{"compound": "α-cristobalite SiO2(101) slab bearing 4.9 single silanols (≡Si-OH) per square nanometer of surface", "system": "band of the Si-O stretch of OH bonded to Si (mixed with the rock of CH3 bonded to C; motion of the slab's own bonds; the higher in wavenumber of 2 such; 2 modes per cell) at the reacting site after the step O-SiMe3* + ZnEt2 → O-ZnEt* + SiMe3Et (earlier: SiMe3(NMe2) binds at O-H and loses NMe2 as HNMe2), in-plane cell area of 1.6 nm²", "method": "PBEsol", "remark": "such values missed their lab check in r2SCAN+rVV10; the product may have lower forms", "intensity-weighted ⟨ν̃_harm⟩ [cm-1]": 915}